Formula & Case & Method & Remark & Isotropic ¹⁷O hyperfine constant a$_{iso}$ [MHz] & Smallest-magnitude ¹⁷O A-tensor principal component [MHz] & Principal ¹⁷O hyperfine coupling constant of intermediate magnitude [MHz] & Principal ¹⁷O hyperfine coupling constant of largest magnitude [MHz] \\
\hline
amorphous Ga-Zn oxide (Ga:Zn = 1:1) & O atom (neighbours Ga at 1.85 Å (which has 4 O), Zn at 1.93 Å (3 O), Zn at 2.07 Å (4 O), Zn at 2.14 Å (4 O); 2.88 Å from the defect) at interstitial H (charge 0; as H on metal; nearest metals Zn at 1.7 Å, Zn at 1.9 Å, Ga at 3.1 Å, Zn at 3.4 Å and Ga at 3.6 Å) & HSE06 on r²SCAN geometries & a learned potential made the glass; the structure isn't a minimum in HSE06; this form is never the stable one in HSE06 & -12.4 & -3.2 & -3.4 & -30.5 \\
amorphous Ga2O3 & O atom (neighbours Ga at 1.87 Å (which has 4 O), Ga at 1.88 Å (5 O), Ga at 2.02 Å (5 O); 2.95 Å from the defect) at an O vacancy holding one H (charge 0; as H on metal; the missing O was bonded to 3 Ga; nearest metals Ga at 1.9 Å, Ga at 2.0 Å, Ga at 3.0 Å, Ga at 3.0 Å and Ga at 3.0 Å) & DFT-r2SCAN & not checked against measurements; a learned potential made the glass; this form is never the stable one in HSE06 & -54.1 & -42.1 & -42.4 & -77.9 \\
amorphous In-Zn mixed oxide with a molar In-to-Zn ratio of 1:2 & O atom (neighbours Zn at 2.00 Å (which has 4 O), Zn at 2.04 Å (5 O), In at 2.10 Å (4 O), In at 2.24 Å (6 O); H at 2.29 Å; 2.29 Å from the defect) at an O vacancy holding two H (charge +1; as two H on metals; the missing O was bonded to 2 In and 2 Zn; nearest metals Zn at 1.9 Å, In at 2.1 Å, In at 2.3 Å, Zn at 3.0 Å and Zn at 3.4 Å) & DFT-r2SCAN & a learned potential made the glass; this form is never the stable one in HSE06 & -38.4 & -19.0 & -19.4 & -76.9 \\
amorphous Ga-Zn mixed oxide with a molar Ga-to-Zn ratio of 1:5 & O atom (neighbours Ga at 1.83 Å (which has 3 O), Zn at 1.91 Å (4 O), Zn at 1.95 Å (4 O); 2.39 Å from the defect) at an O vacancy (charge +1; the missing O was bonded to 1 Ga and 3 Zn; nearest metals Ga at 1.7 Å, Zn at 1.8 Å, Zn at 2.8 Å, Zn at 2.8 Å and Zn at 3.1 Å) & LAK on r²SCAN geometries & not checked against measurements; a learned potential made the glass; this form is never the stable one in HSE06 & -55.4 & -44.9 & -45.4 & -76.0 \\
amorphous In-Ga mixed oxide with a molar In-to-Ga ratio of 1:1 & O atom (neighbours In at 2.12 Å (which has 4 O), In at 2.19 Å (5 O), In at 2.27 Å (7 O), In at 2.28 Å (5 O); 2.64 Å from the defect) at an O vacancy (charge +1; the missing O was bonded to 2 In and 1 Ga; nearest metals Ga at 2.0 Å, In at 2.1 Å, In at 2.2 Å, Ga at 3.7 Å and In at 3.7 Å) & LAK on r²SCAN geometries & not checked against measurements; a learned potential made the glass; this form is never the stable one in HSE06 & -76.0 & -64.0 & -65.0 & -99.0 \\
amorphous indium gallium zinc oxide with an atomic ratio of In:Ga:Zn = 3:1:2 & O atom (neighbours Ga at 1.86 Å (which has 4 O), Ga at 1.88 Å (4 O), Ga at 1.89 Å (3 O); 3.09 Å from the defect) at an O vacancy holding one H (charge 0; as H on metal; the missing O was bonded to 3 In and 1 Ga; nearest metals Zn at 1.7 Å, Ga at 1.8 Å, In at 2.5 Å, Zn at 2.9 Å and Zn at 3.5 Å) & DFT-r2SCAN & not checked against measurements; a learned potential made the glass; this form is never the stable one in HSE06 & -62.5 & -53.2 & -53.6 & -80.6 \\
amorphous In-Zn oxide (In:Zn = 5:1) & O atom (neighbours In at 2.05 Å (which has 5 O), In at 2.20 Å (5 O), In at 2.23 Å (6 O); 2.36 Å from the defect) at an O vacancy (charge +1; the missing O was bonded to 3 In; nearest metals In at 1.9 Å, In at 2.0 Å, In at 2.1 Å, In at 3.5 Å and In at 3.8 Å) & DFT-r2SCAN & not checked against measurements; a learned potential made the glass; it may ionize in a larger cell; this form is never the stable one in HSE06 & -55.4 & -48.8 & -49.0 & -68.5 \\
amorphous indium gallium zinc oxide with an atomic ratio of In:Ga:Zn = 1:1:2 & O atom (neighbours Zn at 1.90 Å (which has 3 O), Zn at 2.01 Å (4 O), Zn at 2.05 Å (4 O), In at 2.26 Å (5 O); 2.4 Å from the defect) at an O vacancy (charge +1; the missing O was bonded to 1 In, 1 Ga and 2 Zn; nearest metals Zn at 1.8 Å, Zn at 2.1 Å, In at 2.1 Å, Ga at 2.4 Å and Zn at 3.5 Å) & LAK on r²SCAN geometries & not checked against measurements; a learned potential made the glass; it may ionize in a larger cell; this form is never the stable one in HSE06 & -77.0 & -64.0 & -64.0 & -103 \\
amorphous indium gallium zinc oxide with an atomic ratio of In:Ga:Zn = 1:2:1 & O atom (neighbours Ga at 1.82 Å (which has 4 O), In at 2.21 Å (4 O), In at 2.24 Å (6 O); 4.9 Å from the defect) at an O vacancy holding one H (charge 0; as H on metal; the missing O was bonded to 1 In and 2 Ga; nearest metals Ga at 1.9 Å, Ga at 1.9 Å, Zn at 3.0 Å, Ga at 3.1 Å and Ga at 3.2 Å) & HSE06 on r²SCAN geometries & not checked against measurements; a learned potential made the glass; this form is never the stable one in HSE06 & -63.7 & -53.9 & -54.1 & -83.2 \\
amorphous indium gallium zinc oxide with an atomic ratio of In:Ga:Zn = 2:1:2 & O atom (neighbours Ga at 1.90 Å (which has 5 O), Ga at 1.92 Å (4 O), Zn at 2.11 Å (4 O), Zn at 2.22 Å (5 O); H at 2.15 Å; 2.15 Å from the defect) at interstitial H (charge 0; as H on metal; nearest metals Zn at 1.7 Å, Ga at 2.0 Å, In at 2.9 Å, In at 3.0 Å and Ga at 3.2 Å) & LAK on r²SCAN geometries & a learned potential made the glass; the structure isn't a minimum in HSE06; this form is never the stable one in HSE06 & -39.7 & -15.1 & -15.9 & -87.9 \\
a-InGaZnO$_{4}$ at a low density of 5.24 g/cm³ & O atom (neighbours Ga at 2.00 Å (which has 4 O), Ga at 2.01 Å (5 O), In at 2.18 Å (4 O), In at 2.24 Å (4 O); 3.16 Å from the defect) at an O vacancy (charge +1; the missing O was bonded to 2 In and 2 Zn; nearest metals In at 2.2 Å, Zn at 2.4 Å, In at 2.5 Å, Zn at 2.6 Å and Ga at 3.7 Å) & DFT-r2SCAN & not checked against measurements; a learned potential made the glass; this form is never the stable one in HSE06 & -133 & -110 & -111 & -176 \\
amorphous indium gallium zinc oxide with an atomic ratio of In:Ga:Zn = 2:3:1 & O atom (neighbours Ga at 1.87 Å (which has 3 O), Ga at 1.87 Å (4 O), Ga at 1.96 Å (4 O); 3.08 Å from the defect) at an O vacancy (charge +1; the missing O was bonded to 2 In and 2 Ga; nearest metals Ga at 1.8 Å, Ga at 2.1 Å, In at 2.2 Å, In at 2.5 Å and Zn at 3.3 Å) & DFT-r2SCAN & not checked against measurements; a learned potential made the glass; this form is never the stable one in HSE06 & -56.5 & -49.1 & -49.4 & -70.9 \\